DFT results

| compound | space group | case | theory | remark | E$_{form}$ [eV/atom] | experiment |
|---|---|---|---|---|---|---|
| tetragonal Rh$_{2}$CuAl$_{3}$ | P4/mmm | - | GGA-PBEsol | - | -0.81 | - |
| tetragonal Cu$_{8}$Al | I4/mmm | - | r2SCAN+D3(BJ)-ATM | - | -0.08 | - |
| monoclinic CsLiPbSe$_{2}$ | C2/m | - | PET-OMAD-S+D3(BJ) (machine-learned potential) | - | -0.92 | - |
| orthorhombic TiNiGeSi | Pmn2$_{1}$ | - | SevenNet-0 (machine-learned potential) | - | -0.45 | - |
| monoclinic La$_{3}$Pd$_{2}$Ge$_{4}$ | C2/m | - | PET-MAD-S 1.6 (machine-learned potential) | - | -1.00 | - |
| Mg2Hg4SeS5 | P1 | - | GGA-PBEsol | - | -0.58 | - |
| Ti5C4O | Immm | - | HSE | doubtful: it includes the strain energy of another functional's geometry | -1.40 | - |
| trigonal Mg$_{2}$HgZnS$_{4}$ | P3m1 | - | GGA-PBEsol | - | -0.95 | - |
| Bi4Sb2Se4Te5 | Cm | - | r2SCAN+D3(BJ) | - | -0.27 | - |
| tetragonal Ti$_{2}$Ge | P4/nmm | - | MACE-MPA-0 (machine-learned potential) | - | -0.61 | - |
| Ba2ZnBi2 | Ibam | - | r²SCAN | - | -0.94 | - |
| rhombohedral LiZrCuAu$_{3}$ | R3m | - | MACE-MPA-0 (machine-learned potential) | - | -0.23 | - |
| rhombohedral LaScTi$_{2}$O$_{6}$ | R3 | - | OFR2 | doubtful: it includes the strain energy of another functional's geometry | -3.24 | - |
| rhombohedral Na$_{2}$ZrCl$_{6}$ | R$\bar{3}$ | - | LDA | doubtful: it includes the strain energy of another functional's geometry | -2.02 | Na2ZrCl6 (P-3m1): formation enthalpy -1835 kJ/mol, or -2.113 eV/atom (298 K) |
| SrPdP | I41md | - | BLYP | doubtful: it includes the strain energy of another functional's geometry | -1.02 | - |
| Nb3VO10 | Pm | - | SOGGA | doubtful: it includes the strain energy of another functional's geometry | -2.57 | - |
| rhombohedral Au$_{4}$InGa$_{2}$ | R$\bar{3}$m | - | r²SCAN | - | -0.14 | - |
| monoclinic Ni$_{3}$AgCu$_{2}$Al$_{8}$ | Pm | - | GGA-PBEsol | - | -0.21 | - |
| monoclinic FeRu$_{2}$Ni$_{2}$Cu | C2 | - | r²SCAN | not the ground state; doubtful | 0.20 | - |
| trigonal Hf$_{4}$CN$_{3}$ | P$\bar{3}$m1 | - | r²SCAN | - | -1.63 | - |
| tetragonal MgBeGe$_{2}$P$_{4}$ | I$\bar{4}$ | - | SG4 | - | -0.21 | - |
| triclinic Bi$_{4}$Sb$_{2}$Se$_{4}$S$_{2}$Te$_{3}$ | P$\bar{1}$ | - | r2SCAN-L | doubtful: it includes the strain energy of another functional's geometry | -0.28 | - |
| Hg4TeSO8 | P2 | sheet, 1 layer | r2SCAN+D3(BJ) | - | -0.72 | - |
| orthorhombic TaPt | Cmcm | - | N12 | doubtful: it includes the strain energy of another functional's geometry | -0.51 | - |